the reaction COOH* → CO2* + H* on Ru(10-11) / optB88-vdW//rev-vdW-DF2 (remark: not checked against measurements) / reaction energy at infinite separation of the adsorbed species: -0.28 eV
orthorhombic Ni5Al3 (Cmmm), Ni content 0.2 at.% above stoichiometry, b axis longer than a / PBEsol + transition-state theory with r²SCAN vibrations (remark: the same calculation in r2SCAN missed its lab check on diffusion in compounds; a lower path may exist) / local Arrhenius slope −kB ∂ln D/∂(1/T) at 300 °C for net-transport, non-tracer D of Ni along c: 3.09 eV / log₁₀ of the c-axis Ni diffusivity for net mass transport (not the tracer diffusivity) in cm²/s at 100 °C: -41.8 / log₁₀ of the c-axis Ni diffusivity for net mass transport (not the tracer diffusivity) in cm²/s at 300 °C: -27.6 / log₁₀ of the c-axis Ni diffusivity for net mass transport (not the tracer diffusivity) in cm²/s at 400 °C: -23.5